Relaxed structures from a DFT study of these cases:
- an inhibitor layer of aniline (bound by aniline → C6H6N* + ½ H2) on bare Ru(10-10)
- a full inhibitor layer of aniline (bound by aniline → C6H6N* + ½ H2) on bare Ru(10-10)

They can include metastable forms and reference structures, such as a clean host or a free molecule. Learned potentials proposed many of the starting structures, and made any amorphous part.

A slab (C6H6NRu64), relaxed in r2SCAN+rVV10 with the first 32 atoms held:
77
Lattice="10.788 0 0 -5.394 8.5036 0 0 0 27.5" pbc="T T F"
Ru 0 1.063 6
Ru 2.697 1.063 6
Ru 5.394 1.063 6
Ru 8.091 1.063 6
Ru -2.697 5.315 6
Ru 0 5.315 6
Ru 2.697 5.315 6
Ru 5.394 5.315 6
Ru -1.349 3.189 6.779
Ru 1.349 3.189 6.779
Ru 4.046 3.189 6.779
Ru 6.743 3.189 6.779
Ru -4.045 7.441 6.779
Ru -1.348 7.441 6.779
Ru 1.349 7.441 6.779
Ru 4.046 7.441 6.779
Ru 1.349 1.063 8.336
Ru 4.045 1.063 8.336
Ru 6.743 1.063 8.336
Ru 9.44 1.063 8.336
Ru -1.349 5.315 8.336
Ru 1.349 5.315 8.336
Ru 4.046 5.315 8.336
Ru 6.743 5.315 8.336
Ru 0 3.189 9.114
Ru 2.697 3.189 9.114
Ru 5.394 3.189 9.114
Ru 8.091 3.189 9.114
Ru -2.697 7.441 9.114
Ru 0 7.441 9.114
Ru 2.697 7.441 9.114
Ru 5.394 7.441 9.114
Ru 0.003 1.067 10.706
Ru 2.694 1.067 10.706
Ru 5.386 1.066 10.693
Ru 8.099 1.066 10.693
Ru -2.687 5.314 10.708
Ru 0 5.319 10.695
Ru 2.697 5.319 10.695
Ru 5.385 5.314 10.708
Ru -1.34 3.181 11.475
Ru 1.349 3.193 11.486
Ru 4.038 3.181 11.475
Ru 6.743 3.186 11.467
Ru -4.045 7.44 11.468
Ru -1.351 7.44 11.451
Ru 1.349 7.436 11.468
Ru 4.049 7.44 11.451
Ru 1.349 1.047 12.989
Ru 4.048 1.035 13.002
Ru 9.437 1.035 13.002
Ru 6.743 1.06 12.997
Ru -1.385 5.319 12.992
Ru 1.348 5.316 12.99
Ru 4.082 5.319 12.992
Ru 6.743 5.315 13.012
Ru 5.429 3.167 13.674
Ru 8.056 3.167 13.674
Ru -2.717 7.443 13.695
Ru 5.414 7.443 13.695
Ru -0.044 3.218 13.769
Ru 2.741 3.218 13.769
Ru 0.045 7.479 13.76
Ru 2.652 7.479 13.76
C 1.348 5.283 15.2
N 1.349 6.718 15.252
C 0.097 4.564 15.514
C 2.597 4.562 15.515
H -0.775 5.177 15.72
H 3.47 5.174 15.722
C 1.345 2.494 15.926
C 0.108 3.196 15.927
C 2.584 3.193 15.926
H 1.344 1.434 16.151
H 1.349 7.13 16.186
H -0.77 2.732 16.36
H 3.46 2.728 16.36

A slab (C12H12N2Ru64, net moment 0.6 μB), relaxed in r2SCAN+rVV10 with the first 32 atoms held:
90
Lattice="10.788 0 0 -5.394 8.5036 0 0 0 27.5" pbc="T T F"
Ru 0 1.063 6
Ru 2.697 1.063 6
Ru 5.394 1.063 6
Ru 8.091 1.063 6
Ru -2.697 5.315 6
Ru 0 5.315 6
Ru 2.697 5.315 6
Ru 5.394 5.315 6
Ru -1.349 3.189 6.779
Ru 1.349 3.189 6.779
Ru 4.046 3.189 6.779
Ru 6.743 3.189 6.779
Ru -4.045 7.441 6.779
Ru -1.348 7.441 6.779
Ru 1.349 7.441 6.779
Ru 4.046 7.441 6.779
Ru 1.349 1.063 8.336
Ru 4.045 1.063 8.336
Ru 6.743 1.063 8.336
Ru 9.44 1.063 8.336
Ru -1.349 5.315 8.336
Ru 1.349 5.315 8.336
Ru 4.046 5.315 8.336
Ru 6.743 5.315 8.336
Ru 0 3.189 9.114
Ru 2.697 3.189 9.114
Ru 5.394 3.189 9.114
Ru 8.091 3.189 9.114
Ru -2.697 7.441 9.114
Ru 0 7.441 9.114
Ru 2.697 7.441 9.114
Ru 5.394 7.441 9.114
Ru 0.003 1.061 10.711
Ru 2.691 1.058 10.709
Ru 5.384 1.069 10.696
Ru 8.091 1.069 10.692
Ru -2.698 5.316 10.718
Ru -0.014 5.319 10.701
Ru 2.707 5.313 10.697
Ru 5.395 5.322 10.729
Ru 4.041 7.449 11.442
Ru -1.353 3.176 11.469
Ru 1.341 3.193 11.47
Ru 4.034 3.173 11.484
Ru 6.746 3.207 11.485
Ru -4.037 7.433 11.502
Ru -1.356 7.435 11.452
Ru 1.347 7.443 11.468
Ru 4.032 5.327 12.946
Ru 4.046 1.021 13
Ru 1.368 1.064 12.973
Ru 6.742 1.091 12.993
Ru 9.434 1.058 12.987
Ru -1.357 5.303 12.955
Ru 1.367 5.317 12.975
Ru 6.686 5.302 13.094
Ru 5.388 3.136 13.689
Ru -0.002 3.221 13.739
Ru 0.063 7.473 13.737
Ru 2.633 7.521 13.724
Ru 8.083 3.123 13.776
Ru 2.743 3.167 13.785
Ru -2.662 7.4 13.808
Ru 5.37 7.521 13.76
C 1.442 5.297 15.151
N 1.369 6.73 15.241
C 2.727 4.645 15.424
C 6.043 5.334 15.368
C 0.258 4.494 15.474
H 3.568 5.306 15.518
N 7.988 3.975 15.618
H 5.504 4.42 15.648
C 7.449 5.226 15.579
H -0.609 5.07 15.735
C 5.377 6.605 15.672
C -2.574 6.442 15.785
C -4.648 7.795 15.846
C 1.666 2.53 15.924
C 0.362 3.12 15.863
C 2.829 3.324 15.946
C -3.205 7.719 15.886
H -1.914 3.968 16.106
H 4.407 6.589 16.15
H 1.742 1.502 16.226
H -1.577 6.361 16.192
H 1.37 7.125 16.182
H 2.767 0.007 16.347
H 0.244 0.142 16.292
H -0.457 2.602 16.355
H 3.753 2.939 16.365

A slab (C24H24N4Ru64, net moment 0.6 μB), relaxed in r2SCAN+rVV10 with the first 32 atoms held:
116
Lattice="10.788 0 0 -5.394 8.5036 0 0 0 27.5" pbc="T T F"
Ru 0 1.063 6
Ru 2.697 1.063 6
Ru 5.394 1.063 6
Ru 8.091 1.063 6
Ru -2.697 5.315 6
Ru 0 5.315 6
Ru 2.697 5.315 6
Ru 5.394 5.315 6
Ru -1.349 3.189 6.779
Ru 1.349 3.189 6.779
Ru 4.046 3.189 6.779
Ru 6.743 3.189 6.779
Ru -4.045 7.441 6.779
Ru -1.348 7.441 6.779
Ru 1.349 7.441 6.779
Ru 4.046 7.441 6.779
Ru 1.349 1.063 8.336
Ru 4.045 1.063 8.336
Ru 6.743 1.063 8.336
Ru 9.44 1.063 8.336
Ru -1.349 5.315 8.336
Ru 1.349 5.315 8.336
Ru 4.046 5.315 8.336
Ru 6.743 5.315 8.336
Ru 0 3.189 9.114
Ru 2.697 3.189 9.114
Ru 5.394 3.189 9.114
Ru 8.091 3.189 9.114
Ru -2.697 7.441 9.114
Ru 0 7.441 9.114
Ru 2.697 7.441 9.114
Ru 5.394 7.441 9.114
Ru -0.002 1.063 10.704
Ru 2.699 1.065 10.694
Ru 5.396 1.063 10.697
Ru 8.089 1.065 10.701
Ru -2.693 5.309 10.707
Ru -0.003 5.325 10.703
Ru 2.702 5.306 10.709
Ru 5.395 5.324 10.7
Ru 6.745 3.176 11.445
Ru -1.342 7.435 11.445
Ru -1.337 3.186 11.47
Ru 1.345 3.215 11.491
Ru 4.057 3.199 11.48
Ru -4.047 7.436 11.467
Ru 1.352 7.43 11.468
Ru 4.034 7.425 11.485
Ru 4.009 1.03 12.963
Ru 9.429 1.034 12.991
Ru 1.336 1.067 12.981
Ru 6.753 1.06 12.969
Ru -1.344 5.332 12.993
Ru 4.123 5.342 13.041
Ru 6.788 5.26 12.951
Ru 1.324 5.366 13.056
Ru 5.401 3.147 13.732
Ru -0.013 3.185 13.683
Ru -2.752 7.446 13.698
Ru 2.685 3.155 13.758
Ru 8.129 3.185 13.801
Ru 2.658 7.459 13.771
Ru 5.473 7.491 13.76
Ru -0.053 7.564 13.822
N 1.955 5.87 14.998
C 2.837 4.833 15.345
C 4.243 5.182 15.263
N -4 7.164 15.425
C 5.209 4.145 15.619
H -3.853 6.175 15.612
H 4.444 6.189 15.64
H 7.726 0.065 15.737
H -0.552 4.623 15.71
H 1.197 6.021 15.659
C 3.342 2.516 15.836
C 4.766 2.801 15.808
N 8.1 3.043 15.762
N -0.268 7.802 15.785
H 0.436 1.115 15.901
C 2.396 3.576 15.856
H 7.358 2.424 16.075
H 6.152 4.444 16.058
H -1.224 7.658 16.101
H 3.025 1.536 16.168
H 1.389 3.428 16.226
H 5.411 2.07 16.283
C -0.909 4.399 16.718
C -4.057 7.826 16.663
C 1.896 8.445 16.733
C 0.813 0.614 16.791
C -2.053 3.592 16.845
C 0.526 8.141 16.857
H 9.145 0.311 17.72
H 0.615 5.523 17.728
H -3.212 6.153 17.733
C -0.28 4.92 17.837
C -3.617 7.158 17.817
C 8.09 0.106 17.852
C 0.754 1.226 18.035
H 0.336 2.224 18.12
C 8.223 3.375 18.144
C -0.024 8.153 18.158
H 7.329 2.773 18.262
H -1.086 7.966 18.276
C 7.544 0.045 19.13
C -0.783 4.684 19.115
C -3.693 7.774 19.059
C 1.197 0.562 19.176
C -1.936 3.915 19.254
C 0.777 8.351 19.269
H -3.35 7.237 19.936
H 8.176 0.183 19.999
H -0.285 5.102 19.981
H 1.14 1.045 20.144
H -2.351 3.729 20.238
H 0.325 8.339 20.255

A slab (C30H30N5Ru64, net moment 1.5 μB), relaxed in r2SCAN+rVV10 with the first 32 atoms held:
129
Lattice="10.788 0 0 -5.394 8.5036 0 0 0 27.5" pbc="T T F"
Ru 0 1.063 6
Ru 2.697 1.063 6
Ru 5.394 1.063 6
Ru 8.091 1.063 6
Ru -2.697 5.315 6
Ru 0 5.315 6
Ru 2.697 5.315 6
Ru 5.394 5.315 6
Ru -1.349 3.189 6.779
Ru 1.349 3.189 6.779
Ru 4.046 3.189 6.779
Ru 6.743 3.189 6.779
Ru -4.045 7.441 6.779
Ru -1.348 7.441 6.779
Ru 1.349 7.441 6.779
Ru 4.046 7.441 6.779
Ru 1.349 1.063 8.336
Ru 4.045 1.063 8.336
Ru 6.743 1.063 8.336
Ru 9.44 1.063 8.336
Ru -1.349 5.315 8.336
Ru 1.349 5.315 8.336
Ru 4.046 5.315 8.336
Ru 6.743 5.315 8.336
Ru 0 3.189 9.114
Ru 2.697 3.189 9.114
Ru 5.394 3.189 9.114
Ru 8.091 3.189 9.114
Ru -2.697 7.441 9.114
Ru 0 7.441 9.114
Ru 2.697 7.441 9.114
Ru 5.394 7.441 9.114
Ru -0.002 1.057 10.709
Ru 2.7 1.062 10.679
Ru 5.397 1.069 10.703
Ru 8.085 1.051 10.696
Ru -2.702 5.325 10.7
Ru 0.001 5.322 10.697
Ru 2.703 5.313 10.7
Ru 5.395 5.323 10.704
Ru -1.339 3.175 11.445
Ru -1.352 7.435 11.444
Ru 1.358 3.204 11.48
Ru 4.048 3.204 11.479
Ru 6.754 3.172 11.454
Ru -4.047 7.439 11.465
Ru 1.358 7.422 11.467
Ru 4.019 7.432 11.492
Ru 1.378 1.048 12.986
Ru 3.999 1.04 12.969
Ru 6.76 1.047 12.97
Ru 9.416 1.06 12.974
Ru -1.349 5.28 12.959
Ru 1.347 5.349 13.022
Ru 6.798 5.287 12.954
Ru 4.092 5.384 13.04
Ru -0.015 3.16 13.661
Ru 5.402 3.181 13.694
Ru -0.087 7.535 13.694
Ru 2.687 3.151 13.751
Ru 8.134 3.207 13.805
Ru 5.48 7.537 13.753
Ru -2.69 7.395 13.971
Ru 2.617 7.459 13.965
N 1.831 5.755 14.984
C 4.169 5.222 15.226
C 2.786 4.767 15.316
N -1.119 6.987 15.424
C 5.199 4.241 15.538
H -1.283 5.986 15.54
N -4.185 7.111 15.467
H 8.851 0.71 15.632
H 1.057 5.841 15.639
H 6.613 6.108 15.607
H 4.309 6.208 15.661
C 3.456 2.508 15.819
C 4.847 2.885 15.764
N 8.019 3.118 15.782
N 3.135 8.258 15.762
C 2.443 3.495 15.865
H -0.283 3.96 15.874
H 1.284 1.185 16.02
H 6.14 4.569 15.958
H 5.951 0.402 16.055
H 7.133 2.717 16.06
H 3.235 1.504 16.151
H 1.461 3.262 16.244
H 5.522 2.23 16.287
C -0.936 7.548 16.711
C -4.358 7.705 16.729
C 5.366 0.078 16.91
C 1.183 0.574 16.91
C -2.121 3.594 16.888
C -0.771 3.967 16.853
H 2.398 5.945 17.117
C 3.063 8.006 17.118
H 9.225 1.447 17.588
H 5.968 5.842 17.713
H -2.253 6.168 17.688
C 2.64 6.8 17.718
C 6.144 6.904 17.845
C -1.592 7.012 17.82
C 8.822 0.537 18.004
C -0.093 4.308 18.011
H 0.954 4.582 17.961
C 8.005 3.665 18.135
C 5.545 0.624 18.172
C 1.224 1.106 18.189
H 6.949 3.418 18.18
H 6.268 1.415 18.315
H 1.398 2.166 18.324
C 2.534 6.676 19.093
C -4.647 7.449 19.117
C -1.39 7.54 19.083
C -0.738 4.301 19.243
C 4.861 0.114 19.265
C 1.032 0.294 19.299
C -2.096 3.999 19.289
C 8.698 0.412 19.372
H 2.196 5.733 19.509
H -1.909 7.103 19.927
C 2.842 7.733 19.94
H 8.985 1.249 19.999
H 5.929 6.813 19.969
H -0.201 4.573 20.143
H 8.161 4.023 20.234
H 5.023 0.53 20.253
H 1.067 0.717 20.296
H 2.741 7.632 21.013

A slab (C12H12N2Ru64), relaxed in r2SCAN+rVV10 with the first 32 atoms held:
90
Lattice="10.788 0 0 -5.394 8.5036 0 0 0 27.5" pbc="T T F"
Ru 0 1.063 6
Ru 2.697 1.063 6
Ru 5.394 1.063 6
Ru 8.091 1.063 6
Ru -2.697 5.315 6
Ru 0 5.315 6
Ru 2.697 5.315 6
Ru 5.394 5.315 6
Ru -1.349 3.189 6.779
Ru 1.349 3.189 6.779
Ru 4.046 3.189 6.779
Ru 6.743 3.189 6.779
Ru -4.045 7.441 6.779
Ru -1.348 7.441 6.779
Ru 1.349 7.441 6.779
Ru 4.046 7.441 6.779
Ru 1.349 1.063 8.336
Ru 4.045 1.063 8.336
Ru 6.743 1.063 8.336
Ru 9.44 1.063 8.336
Ru -1.349 5.315 8.336
Ru 1.349 5.315 8.336
Ru 4.046 5.315 8.336
Ru 6.743 5.315 8.336
Ru 0 3.189 9.114
Ru 2.697 3.189 9.114
Ru 5.394 3.189 9.114
Ru 8.091 3.189 9.114
Ru -2.697 7.441 9.114
Ru 0 7.441 9.114
Ru 2.697 7.441 9.114
Ru 5.394 7.441 9.114
Ru -0.001 1.074 10.705
Ru 2.698 1.073 10.712
Ru 5.392 1.078 10.702
Ru 8.098 1.066 10.698
Ru -2.701 5.308 10.696
Ru 0.012 5.303 10.711
Ru 2.696 5.305 10.705
Ru 5.387 5.313 10.706
Ru 6.745 3.185 11.44
Ru -1.35 7.445 11.446
Ru 1.356 7.447 11.44
Ru -1.345 3.171 11.485
Ru 1.352 3.164 11.505
Ru 4.027 3.204 11.501
Ru 4.046 7.443 11.474
Ru -4.047 7.454 11.461
Ru 9.378 1.034 13.02
Ru 4.019 1.054 13.007
Ru 6.674 1.058 12.971
Ru -1.32 5.31 12.984
Ru 1.324 5.332 12.971
Ru 6.814 5.303 12.953
Ru 4.065 5.36 13.037
Ru 1.364 1.045 13.073
Ru -0.039 7.46 13.638
Ru 5.415 3.223 13.719
Ru 8.082 3.178 13.735
Ru -2.617 7.371 13.656
Ru -0.005 3.201 13.83
Ru 2.705 3.245 13.827
Ru 5.481 7.384 13.755
Ru 2.591 7.495 13.759
N 0.718 0.414 15.008
C 9.147 1.051 15.215
C 4.634 5.578 15.205
C -0.242 1.385 15.339
C 5.485 4.412 15.497
C 3.243 5.479 15.541
H 8.903 0.062 15.609
C 8.196 2.11 15.575
H 5.071 6.544 15.561
N 2.481 6.591 15.604
H 1.475 0.34 15.683
C 4.921 3.143 15.837
C -2.132 3.44 15.832
C 2.681 4.19 15.802
H 6.483 4.658 15.819
C 0.187 2.6 15.912
C 3.479 3.009 15.891
C -0.704 3.699 15.91
H 1.536 6.366 15.906
H 7.244 1.776 15.963
H 1.702 4.249 16.247
H -0.385 4.65 16.323
H 3.083 2.128 16.388
H 5.513 2.412 16.373
H 1.163 2.621 16.36
H 8.023 4.137 16.364

A slab (C12H12N2Ru64, net moment 0.1 μB), relaxed in r2SCAN+rVV10 with the first 32 atoms held:
90
Lattice="10.788 0 0 -5.394 8.5036 0 0 0 27.5" pbc="T T F"
Ru 0 1.063 6
Ru 2.697 1.063 6
Ru 5.394 1.063 6
Ru 8.091 1.063 6
Ru -2.697 5.315 6
Ru 0 5.315 6
Ru 2.697 5.315 6
Ru 5.394 5.315 6
Ru -1.349 3.189 6.779
Ru 1.349 3.189 6.779
Ru 4.046 3.189 6.779
Ru 6.743 3.189 6.779
Ru -4.045 7.441 6.779
Ru -1.348 7.441 6.779
Ru 1.349 7.441 6.779
Ru 4.046 7.441 6.779
Ru 1.349 1.063 8.336
Ru 4.045 1.063 8.336
Ru 6.743 1.063 8.336
Ru 9.44 1.063 8.336
Ru -1.349 5.315 8.336
Ru 1.349 5.315 8.336
Ru 4.046 5.315 8.336
Ru 6.743 5.315 8.336
Ru 0 3.189 9.114
Ru 2.697 3.189 9.114
Ru 5.394 3.189 9.114
Ru 8.091 3.189 9.114
Ru -2.697 7.441 9.114
Ru 0 7.441 9.114
Ru 2.697 7.441 9.114
Ru 5.394 7.441 9.114
Ru -0.001 1.074 10.705
Ru 2.698 1.073 10.712
Ru 5.392 1.078 10.702
Ru 8.098 1.066 10.698
Ru -2.701 5.308 10.696
Ru 0.012 5.303 10.711
Ru 2.696 5.305 10.705
Ru 5.387 5.313 10.706
Ru 6.745 3.185 11.44
Ru -1.35 7.445 11.446
Ru 1.356 7.447 11.44
Ru -1.345 3.171 11.485
Ru 1.352 3.164 11.505
Ru 4.027 3.204 11.501
Ru 4.046 7.443 11.474
Ru -4.047 7.454 11.461
Ru 9.378 1.034 13.02
Ru 4.019 1.054 13.007
Ru 6.674 1.058 12.971
Ru -1.32 5.31 12.984
Ru 1.324 5.332 12.971
Ru 6.814 5.303 12.953
Ru 4.065 5.36 13.037
Ru 1.364 1.045 13.073
Ru -0.039 7.46 13.638
Ru 5.415 3.223 13.719
Ru 8.082 3.178 13.735
Ru -2.617 7.371 13.656
Ru -0.005 3.201 13.83
Ru 2.705 3.245 13.827
Ru 5.481 7.384 13.755
Ru 2.591 7.495 13.759
N 0.718 0.414 15.008
C 9.147 1.051 15.215
C 4.634 5.578 15.205
C -0.242 1.385 15.339
C 5.485 4.412 15.497
C 3.243 5.479 15.541
H 8.903 0.062 15.609
C 8.196 2.11 15.575
H 5.071 6.544 15.561
N 2.481 6.591 15.604
H 1.475 0.34 15.683
C 4.921 3.143 15.837
C -2.132 3.44 15.832
C 2.681 4.19 15.802
H 6.483 4.658 15.819
C 0.187 2.6 15.912
C 3.479 3.009 15.891
C -0.704 3.699 15.91
H 1.536 6.366 15.906
H 7.244 1.776 15.963
H 1.702 4.249 16.247
H -0.385 4.65 16.323
H 3.083 2.128 16.388
H 5.513 2.412 16.373
H 1.163 2.621 16.36
H 8.023 4.137 16.364
